1. TiWC₂ (R3m), point defect Hᵢ: r2SCAN H binding energy (one added atom) -1.33 eV, ΔV_rel(H_i) 2.1 Å^3
2. Y3Pd15Bi2 (P4/mmm), interstitial H: r2SCAN H binding energy (one added atom) 0.31 eV, ΔV_rel(H_i) 3.0 Å^3, total magnetic moment of the cell with one extra H atom relative to the pristine cell 0.00 μB
3. MoGeSi (I4mm), point defect Hᵢ: r2SCAN H binding energy (one added atom) -1.13 eV, ΔV_rel(H_i) 3.6 Å^3, total magnetic moment of the cell with one extra H atom relative to the pristine cell 0.00 μB
4. Sc₃V₇C₈ (I4/m), point defect Hᵢ: PBEsol H binding energy (one added atom) 1.35 eV, ΔV_rel(H_i) -0.2 Å^3, total magnetic moment of the cell with one extra H atom relative to the pristine cell 0.00 μB
5. Y5Pd2Cu2 (I4/mmm), interstitial H: r2SCAN (remark: in a cell of 18 atoms) H binding energy (one added atom) 1.15 eV, ΔV_rel(H_i) 1.7 Å^3
6. Ti₅N₆ (C2/m), point defect Hᵢ: r2SCAN H binding energy (one added atom) -0.12 eV, ΔV_rel(H_i) 1.9 Å^3, total magnetic moment of the cell with one extra H atom relative to the pristine cell 0.00 μB
7. Mo₃Ge₂Si₄ (I4/mmm), point defect Hᵢ: r2SCAN (remark: in a cell of 36 atoms) H binding energy (one added atom) -1.18 eV, ΔV_rel(H_i) 3.5 Å^3
8. VTcSi4 (Cmmm), interstitial H: r2SCAN H binding energy (one added atom) -1.37 eV, ΔV_rel(H_i) 3.3 Å^3, total magnetic moment of the cell with one extra H atom relative to the pristine cell 0.00 μB